First-principles data

Formula; Space group; System; Method; Direction-averaged hole mass mh (harmonic mean) [m_e]; Elastic strain energy [meV/atom]; Mean in-plane normal stress in the tension-positive convention [GPa]
orthorhombic lead zirconium tin oxide Pb₂ZrSnO₆; Pmm2; biaxial ε∥ = +1.2%, (010) plane; PBEsol; 0.628; 2.933; 2.969